{"formula": "wurtzite aluminium nitride", "case": "B–Zr defect pair (B_Al–Zr_Al), charge -1, Cs symmetry", "xc": "HSE06 at r2SCAN's lattice", "bond length B-N (the shortest at the defect) [Å]": 1.444}